Computed values

Calculations on CrNi2Al3 (P4/mmm) with DFT-PBEsol (remark: not the ground state) yield an electronic density of states near the Fermi level (within about 0.4 eV) of 0.636 states/eV per atom and a maximum local spin moment of 1.853 μ_B.
Calculations on Co8WTiTa2 (P-4m2) (at 4 GPa) with LAK (remark: doubtful) yield an electronic density of states near the Fermi level (within about 0.4 eV) of 0.891 states/eV per atom, a spin polarization near E_F of -5.00 % and a maximum local spin moment of 1.689 μ_B.